LuBiO4 (C2/c), (010) surface, 10.9 Å film by GGA-PBEsol → E_surf 1.4 J m⁻²
MoPtPd (Imm2), (1 1 0)-oriented surface, 11.2 Å slab by HSE06 hybrid DFT (remark: doubtful: it includes the strain energy of another functional's geometry) → E_surf 2.1 J m⁻²
KAgSe (P4/nmm), (100) surface, 8.9 Å film by TM (remark: doubtful: it includes the strain energy of another functional's geometry) → E_surf 0.4 J m⁻²
Ba3LaAg4 (P4/mmm), (1 1 0)-oriented surface, 11.1 Å slab by HISS (remark: doubtful: it includes the strain energy of another functional's geometry) → E_surf 0.5 J m⁻²
LaYAgAl (F-43m), (1 1 0)-oriented surface, 10.4 Å slab by GGA-PBEsol → E_surf 1.0 J m⁻²
Mn3Ge (P6_3/mmc), (10-11)-oriented surface, 6.0 Å slab by GGA-PBEsol (remark: doubtful) → E_surf 2.4 J m⁻²
TiSnS4 (P2_1/c), (0 0 1)-oriented surface, 9.1 Å slab by r2SCAN meta-GGA → E_surf -0.1 J m⁻²
Sc4IrCu2Zn (R-3m), (10-10)-oriented surface, 6.6 Å slab by r2SCAN+D3(BJ)-ATM → E_surf 1.8 J m⁻²
CaTlSbCl6 (P312), (11-20) surface, 14.0 Å film by r2SCAN meta-GGA → E_surf 0.2 J m⁻²
Ag2SiSe3 (Cmc21), (100) surface, 18.0 Å film by revTPSS (remark: doubtful: it includes the strain energy of another functional's geometry) → E_surf 0.0 J m⁻²
Ru2Co2CuAl5 (P4/mmm), (1 1 0)-oriented surface, 8.4 Å slab by r2SCAN meta-GGA → E_surf 2.1 J m⁻²
Pd2Se3 (R-3c), (0001) surface, 8.2 Å film by GGA-PBEsol → E_surf 0.4 J m⁻²
Sc4GeTe4 (C2/m), (1 1 0)-oriented surface, 3.8 Å slab by GGA-PBEsol → E_surf 0.7 J m⁻²
TaCo (Cmcm), (1 1 0)-oriented surface, 12.7 Å slab by GGA-PBEsol → E_surf 2.9 J m⁻²
Hf4FePt (P4/mcc), (1 0 1)-oriented surface, 8.3 Å slab by r2SCAN+rVV10 → E_surf 2.3 J m⁻²
YNiCuSi2 (I-4m2), (1 0 0)-oriented surface, 11.8 Å slab by HSE03 (remark: doubtful: it includes the strain energy of another functional's geometry) → E_surf 1.9 J m⁻²
MgCuAs (P3m1), (11-20) surface, 8.2 Å film by r2SCAN meta-GGA → E_surf 0.6 J m⁻²
Y3Sc2 (R-3m), (11-20)-oriented surface, 6.8 Å slab by rMS-RPBEl (remark: doubtful: it includes the strain energy of another functional's geometry) → E_surf 1.1 J m⁻²
LaPdAuAg (R3m), (11-20)-oriented surface, 11.5 Å slab by GGA-PBEsol → E_surf 1.1 J m⁻²
La6ZnBi2 (P-62m), (10-10)-oriented surface, 7.5 Å slab by r2SCAN meta-GGA → E_surf 0.8 J m⁻²
Sr2Au2Sb (Immm), (0 1 0)-oriented surface, 9.9 Å slab by PET-OMat-S (machine-learned potential) → E_surf 0.4 J m⁻²
Ag4Cu (P4/mmm), (1 1 0)-oriented surface, 8.1 Å slab by SevenNet-0 (machine-learned potential) → E_surf 0.9 J m⁻²
LaNiGa3 (I-4m2), (1 0 0)-oriented surface, 4.2 Å slab by MACE-MPA-0 (machine-learned potential) → E_surf 1.0 J m⁻²
Ta5Mo4Ni (P4/mmm), (110) surface, 6.8 Å film by r2SCAN meta-GGA → E_surf 2.8 J m⁻²
Na2TlAs (P21/m), (010) surface, 6.8 Å film by DFT-LDA (remark: doubtful: it includes the strain energy of another functional's geometry) → E_surf 0.5 J m⁻²
Rb2NaHgF6 (I4/m), (1 0 0)-oriented surface, 6.1 Å slab by HSE06 hybrid DFT (remark: doubtful: it includes the strain energy of another functional's geometry) → E_surf 0.3 J m⁻²
PdCrO4 (Cmmm), (100) surface, 9.4 Å film by AM05 (remark: doubtful: it includes the strain energy of another functional's geometry) → E_surf 1.0 J m⁻²
TiPtGa (P6_3/mmc), (11-20)-oriented surface, 4.4 Å slab by DFT-LDA (remark: doubtful: it includes the strain energy of another functional's geometry) → E_surf 2.0 J m⁻²
YScCu2 (P4/mmm), (1 1 0)-oriented surface, 9.4 Å slab by vdW-DF-cx (remark: doubtful: it includes the strain energy of another functional's geometry) → E_surf 1.4 J m⁻²
MgPb6S7 (C2/m), (1 0 0)-oriented surface, 12.9 Å slab by MS0 (remark: doubtful: it includes the strain energy of another functional's geometry) → E_surf 0.2 J m⁻²
MgYScAl (F-43m), (1 1 0)-oriented surface, 5.0 Å slab by PET-OMAD-S (machine-learned potential) → E_surf 1.1 J m⁻²
TaPd5Al4 (P4/mmm), (1 0 1)-oriented surface, 5.8 Å slab by PET-OMat-S (machine-learned potential) → E_surf 1.6 J m⁻²